{"formula": "MnSbTi (0 0 1) surface", "sg": "Pnma, orthorhombic", "case": "slab thickness = 11.7 Å", "xc": "PBEsol", "mean density of states in a window of roughly ±0.2 eV centred on E_F [states/eV per atom]": 0.716, "spin polarization near the Fermi level [%]": -30.30, "largest single-site spin moment (m_max) [Bohr magnetons]": 3.728}
{"formula": "Ti2Ta4Nb", "sg": "P-1", "case": "(010) surface, 18.3 Å film", "xc": "r2SCAN+D3(BJ)-ATM", "mean density of states in a window of roughly ±0.2 eV centred on E_F [states/eV per atom]": 1.328}
{"formula": "As₂Au₄Ba (1 0 0) surface", "sg": "C2/m, monoclinic", "case": "slab thickness = 12.0 Å", "xc": "HISS", "mean density of states in a window of roughly ±0.2 eV centred on E_F [states/eV per atom]": 0.085}
{"formula": "DyAu2Al2", "sg": "P4/nmm", "xc": "PBEsol", "mean density of states in a window of roughly ±0.2 eV centred on E_F [states/eV per atom]": 1.658, "spin polarization near the Fermi level [%]": -74.18, "largest single-site spin moment (m_max) [Bohr magnetons]": 4.660}